According to optB88-vdW//rev-vdW-DF2, Ru(Me-amd)2(CO)2 adsorbed on Ru(10-15) precovered with 23.6 B per nm² (1.69 nm² cell, Me-amd: N,N'-dimethylacetamidinate) (remark: the same calculation in rev-vdW-DF2 missed its lab check on clean surfaces; an adsorbed state may be short-lived; the search may have missed a lower arrangement of the layer; the clean surface was searched harder than the layer; it binds differently on the clean surface) has an adsorption energy difference from the bare surface (positive if weaker) of 1.83 eV.